First-principles data

When Cd substituting for In in Y2IrIn (space group P4/mmm) (1 in 8) is calculated with r2SCAN, the lattice constant a is 3.442 Å, the lattice constant c is 7.868 Å, the mean distance from the doped site to its 14 nearest neighbours is 3.433 Å and the change in volume per atom is -0.280 %.
When Sb$_{3}$Sc$_{4}$Te (space group Cmmm) is calculated with r2SCAN, the lattice constant a is 8.331 Å, the lattice constant b is 11.78 Å, the lattice constant c is 4.164 Å, the density is 5.468 g/cm³, the mean distance to the nearest neighbour is 2.925 Å and the mean distance from Sc to its 6 nearest neighbours is 2.945 Å.
When a tantalum-for-niobium substitution in Mo$_{5}$Nb$_{2}$V (space group I4/mmm) (12.5% Ta doping) is calculated with r2SCAN, the lattice constant a is 6.329 Å, the lattice constant c is 6.332 Å, the mean distance from the doped site to its 8 nearest neighbours is 2.744 Å and the change in volume per atom is -0.092 %.
We ran r2SCAN on an antimony-for-germanium substitution in ordered Sn$_{0.5}$Ge$_{0.5}$O$_{2}$ (space group I4$_{1}$md) (16.7% Sb doping) and found that its lattice constant a is 6.564 Å, its lattice constant c is 6.164 Å, its mean distance from the doped site to its 6 nearest neighbours is 2.021 Å and its change in volume per atom is 3.301 %.